DFT results

With r²SCAN ΔSCF, we obtain for an In atom (with a share of the trapped electrons; neighbours O at 2.15, 2.22, 2.23 and 2.23 Å; nearest metal Ga at 2.71 Å; 5.23 Å from the defect) at an O vacancy holding one H (charge -1; as H on metal; the missing O was bonded to 2 Ga and 1 Zn; nearest metals Zn at 1.7 Å, Ga at 1.7 Å, Ga at 2.9 Å, Ga at 3.5 Å and In at 3.8 Å) in reduced-density amorphous InGaZnO$_4$ (ρ = 4.75 g cm⁻³) (remark: not checked against measurements; a learned potential made the glass; metals trap two of the electrons, and in HSE06 such forms are almost never as stable as charge +1; without the cell's charged background, about 0.2 eV higher per unit of positive charge) a XPS chemical shift ΔE$_b$ of the In 3d level relative to its mean in the defect-free film of -0.56 eV.